When Cl substituting for Te (next to 4 Hg) in HgZnTe2 (space group P3m1) (1 in 16) is calculated with r2SCAN, the ΔE_sub is 0.2 eV.